DFT results

Within GLLB-SC, monoclinic N (space group No. 12) (remark: doubtful: the differences between the cells may be largely numerical noise or rounding) is found to have an electron effective mass of 2.50 m_e.
β-TeO2 (space group Pbca) (-4.5% biaxial strain in the (001) plane, other dimensions held) was studied in r2SCAN+D3(BJ), where its electron effective mass equals 0.45 m_e.
Within r2SCAN, CsHBr2 (space group I4/mcm) is found to have an electron effective mass of 0.38 m_e.
KTlZn2As2 (space group P-3m1) (on the lattice of KTlZn2P2) was studied in PBEsol (remark: doubtful: the gap is so narrow that the bands may be inverted), where its electron effective mass equals 0.28 m_e.
rhombohedral NaRhS₂ (space group No. 160) was studied in PBEsol, where its electron effective mass equals 0.33 m_e.
Within r2SCAN, rhombohedral In₂PAs (space group No. 166) is found to have an electron effective mass of 0.05 m_e.
LaAgSeTe (space group R-3m) was studied in PBEsol, where its electron effective mass equals 0.35 m_e.
Within rev-vdW-DF2, orthorhombic CN₂OSe₂ (space group No. 19) (pressurized to 2 GPa) is found to have an electron effective mass of 1.08 m_e.